Simulation summary

We ran WC on Ba2IrZnSe6 (Fm-3m) and found that its energy of formation is -0.8 eV per atom.

We ran MACE-MPA-0 (machine-learned potential) on rhombohedral Pd3Pt2Fe3 (R-3m) (remark: not the ground state) and found that its energy of formation is -0.1 eV per atom.

We ran optB88-vdW on SrAg3 (Pmmn) (remark: doubtful: it includes the strain energy of another functional's geometry) and found that its energy of formation is -0.2 eV per atom.

When BaIrPbO6 (P312) is calculated with DFT-LDA (remark: doubtful: it includes the strain energy of another functional's geometry), the energy of formation is -1.5 eV per atom.

When rhombohedral Zr2Au2C (R-3m) is calculated with HSE06 hybrid DFT, the energy of formation is -0.6 eV per atom.

When Sc3RhNi2Ge3 (Amm2) is calculated with AM05 (remark: doubtful: it includes the strain energy of another functional's geometry), the energy of formation is -0.9 eV per atom.

We ran PBEsol+D3(BJ) on orthorhombic ordered Cd0.4Hg0.6S0.8Se0.2 (Imm2) (remark: doubtful: it includes the strain energy of another functional's geometry) and found that its energy of formation is -0.3 eV per atom.

When cubic RuPdP (F-43m) is calculated with AM05, the energy of formation is -0.5 eV per atom.

We ran GGA-PBEsol on monoclinic Sc3PO2 (C2/c) and found that its energy of formation is -2.4 eV per atom.

When hexagonal Pd7AuIn4 (P-6m2) is calculated with r2SCAN meta-GGA, the energy of formation is -0.5 eV per atom.

When tetragonal AgLiAl2Te4 (I-4) is calculated with PET-OMat-S (machine-learned potential), the energy of formation is -0.5 eV per atom.

We ran GGA-PBEsol on SrAg2GeS2Se2 (P21212) and found that its energy of formation is -0.7 eV per atom.